According to r²SCAN+rVV10, ThCeBa₂P₄ in P2/m has an atomic volume of 29 Å^3/atom.